1. bare Cu(111) surface, reaction [C6H6N]* + SiH3(NSi2H6) → NSi2H6* + [C6H6N]SiH3 at a full inhibitor layer of aniline (bound by aniline → C6H6N* + ½ H2; 5.4 per nm²), less one molecule per cell,, lateral cell area: 1.48 nm²: optB88-vdW//r²SCAN+rVV10 (remark: not checked against measurements; a higher saddle may lie on the way; the top may be a constrained point on the way into the layer) saddle-point energy relative to the isolated reactants 2.16 eV
2. bare W(110) surface, reaction Hf(NMe2)4 → C8H23HfN4* + H* (by C-H scission; Hf(NMe2)4 = tetrakis(dimethylamido)hafnium) at a full inhibitor layer of benzenethiol (bound by PhSH → C6H5S* + ½ H2; 2.0 per nm²), less one molecule per cell,, 1.48 nm² slab cell, gas phase at 10 Pa: transition-state theory on r²SCAN+rVV10 (remark: not checked against measurements; assumes that the H is carried off; with estimated vibrations) common logarithm of the net per-site reaction rate in s⁻¹ at 150 °C, competition from other reactions ignored 4.1, common logarithm of the net per-site reaction rate in s⁻¹ at 250 °C, competition from other reactions ignored 4.1, common logarithm of the net per-site reaction rate in s⁻¹ at 350 °C, competition from other reactions ignored 4.0
3. bare Ru(0001) surface, reaction HfCpCl3 → Hf(C5H5)Cl2* + Cl* (HfCpCl3 = trichloro(cyclopentadienyl)hafnium) at a full inhibitor layer of bis(dimethylamino)dimethylsilane (bound by SiMe2(NMe2)2 → SiC6H17N2* + ½ H2; 1.9 per nm²), 1.57 nm² slab cell, gas phase at 10 Pa: transition-state theory on optB88-vdW//r²SCAN+rVV10 (remark: not checked against measurements; from a constrained structure, not a true saddle; the inhibitors move aside, over an unknown barrier; the top may be a constrained point on the way into the layer; with estimated vibrations) common logarithm of the net per-site reaction rate in s⁻¹ at 150 °C, competition from other reactions ignored -9.6, common logarithm of the net per-site reaction rate in s⁻¹ at 250 °C, competition from other reactions ignored -8.1, common logarithm of the net per-site reaction rate in s⁻¹ at 350 °C, competition from other reactions ignored -7.3
4. TiN (100), bare, tricarbonyl(trimethylenemethane)ruthenium adsorbed on a full inhibitor layer of acetone (bound by acetone → C3H5O* + ½ H2; 3.4 per nm²), less one molecule per cell,, lateral cell area: 1.78 nm²: transition-state theory on optB88-vdW//r²SCAN+rVV10 (remark: not checked against measurements; with estimated vibrations) Arrhenius Ea for molecular desorption at 250 °C 0.95 eV, log10[k_des,mol (s⁻¹)] at 150 °C 8.3, log10[k_des,mol (s⁻¹)] at 250 °C 10.5, log10[k_des,mol (s⁻¹)] at 350 °C 11.9
5. methylated amorphous SiO2 (a model of SiOCH), with 2.8 Si-CH3 and 1.4 OH per nm², dicobalt hexacarbonyl tert-butylacetylene adsorbed on a full inhibitor layer of (dimethylamino)trimethylsilane (bound by SiMe3(NMe2) + H* → SiC3H9* + C2H7N; 0.7 per nm²), 1.45 nm² cell: optB88-vdW//r²SCAN+rVV10 (remark: not checked against measurements; one patch of a glass that a learned potential made; the slab may have a lower form) energy of molecular adsorption, with negative values meaning bound -1.04 eV
6. bare Mo(110) surface, reaction [C4H7O]* + MoF6 → F* + [C4H7O]MoF5* at a full inhibitor layer of butanal (bound by butanal → C4H7O* + ½ H2; 5.9 per nm²), 1.54 nm² slab cell, gas phase at 10 Pa: transition-state theory on optB88-vdW//r²SCAN+rVV10 (remark: not checked against measurements; each molecule is taken to wait as the bound ion; from a constrained structure, not a true saddle; other bonds change too; the adsorbed precursor is ionized, so this holds only at about one per cell; the product can fall back, so it assumes a further step that takes 1 s; the top may be a constrained point on the way into the layer; with estimated vibrations) common logarithm of the net per-site reaction rate in s⁻¹ at 250 °C, competition from other reactions ignored -7.9, common logarithm of the net per-site reaction rate in s⁻¹ at 400 °C, competition from other reactions ignored -7.0, common logarithm of the net per-site reaction rate in s⁻¹ at 550 °C, competition from other reactions ignored -7.9
7. a-HfO₂ slab with 6.7 surface OH per nm², GaCl3 adsorbed on a full inhibitor layer of (dimethylamino)trimethylsilane (bound by SiMe3(NMe2) + H* → SiC3H9* + C2H7N; 2.5 per nm²), less one molecule per cell,, 1.19 nm² slab cell, gas phase at 10 Pa: transition-state theory on HSE06-D3(BJ)//r²SCAN+rVV10 (remark: not checked against measurements; one patch of a glass that a learned potential made; with estimated vibrations) base-10 logarithm of the equilibrium fractional coverage of the intact adsorbate at 250 °C, without reactions 0.0
8. a-Al₂O₃ slab with 7.2 surface OH per nm², reaction O-H* + SiMe2(C2H4CF3)(NMe2) → O-SiMe2(C2H4CF3)* + HNMe2 (SiMe2(C2H4CF3)(NMe2) = (dimethylamino)dimethyl(3,3,3-trifluoropropyl)silane), 1.11 nm² slab cell, gas phase at 10 Pa: transition-state theory on r²SCAN+rVV10 (remark: not checked against measurements; one patch of a glass that a learned potential made; the slab has a lower form) −kB d ln k_des/d(1/T) of the gaseous product at 250 °C 0.70 eV, log10 A (s⁻¹) for desorption of the gaseous product at 250 °C 17.1, log10 of the first-order rate constant for desorption of the gaseous product in s⁻¹ at 250 °C 10.3
9. NH₂- and H-passivated Si(100)-(2×1) with one of each on every dimer and the NH₂ groups lined up on a single side of the row, MoOCl4 adsorbed, 1.18 nm² slab cell, gas phase at 10 Pa: transition-state theory on r²SCAN+rVV10 (remark: not checked against measurements; an electron probably moves on adsorption) base-10 logarithm of the equilibrium fractional coverage of the intact adsorbate at 250 °C, without reactions -0.1
10. amorphous Si3N4 with 4.3 NH2 and 4.3 NH per nm², (1,3-cyclohexadiene)(methylcyclopentadienyl)iridium adsorbed, 1.16 nm² cell, gas at 10 Pa: transition-state theory on r²SCAN+rVV10 (remark: not checked against measurements; one patch of a glass that a learned potential made; the slab has a lower form) base-10 logarithm of the equilibrium fractional coverage of the intact adsorbate at 250 °C, without reactions -6.1
11. amorphous WO3 with 4.1 OH per nm² (a model of tungsten's native oxide), reaction C5H13O2Si* + H* → C3H8 + C2H6O2Si* at a full inhibitor layer of trimethoxy(propyl)silane (bound by Si(nPr)(OMe)3 + H* → SiC5H13O2* + CH4O; 2.0 per nm²), 1.46 nm² cell: r²SCAN+rVV10 (remark: this method missed its lab check on layers' densities and losses; one patch of a glass that a learned potential made) heat of reaction at the DFT energy level (ΔE), to adsorbed products 1.74 eV